Calculated properties

We ran DFT (r2SCAN) on PtRhNiMn in Pmmm, no. 47 and found that its V/N is 13.4 A^3/atom.
We ran DFT (r2SCAN) on Fe2Zn in Cmcm and found that its bulk modulus B_0 is 149 GPa.